{"compound": "intermediate in the aqueous oxidation of the Si-H bond of SiF3-H by H2O2 with HCl", "system": "3 further explicit waters, etchant at 1 mol/L, its parts already together, multistep oxidation; at this point: adduct", "method": "ωB97M-V/SMD//B3LYP-D4", "Si-H Wiberg bond order (bond to the leaving group)": 0.81, "intrinsic atomic orbital charge on the central Si [e]": 1.78, "intrinsic atomic orbital charge on the leaving H [e]": -0.24, "Si-O Wiberg bond order (new bond)": 0.49}
{"compound": "water-induced Si–Ge bond scission in aqueous SiH2(GeH3)-GeH3 (a molecular model of SiGe)", "system": "2 additional explicit water molecules, pure water, direct pathway without an adduct", "method": "ωB97M-V/SMD//B3LYP-D4", "remark": "this method missed its lab check; no saddle was found, so a constrained structure stands in for it", "Gibbs energy of the first transition state relative to the separated reactants (Si-O forms, Si-Ge breaks and H transfer, 25 °C) [kJ/mol]": 126.7}